{"compound": "C dangling bond (three Si back bonds) near the interface of SiO2 with the polar faces of 4H-SiC", "system": "0.8 Å into the 4H-SiC from interface 2, the C face, (000-1), of 4H-SiC against SiO2, total charge 0, reaction: C-H + H2O → C-OH + H2", "method": "r²SCAN + harmonic transition-state theory", "remark": "one path at one site in one model; a lower spin state wasn't relaxed; only H's modes are counted, with one too many at the saddle; no tunnelling; not checked against measurements", "kf,H/kf,D at 125 °C": 2.6, "kf,H/kf,D at 400 °C": 1.7, "reverse-rate isotope ratio, H over D, at T = 125 °C": 0.6, "reverse-rate isotope ratio, H over D, at T = 400 °C": 0.9}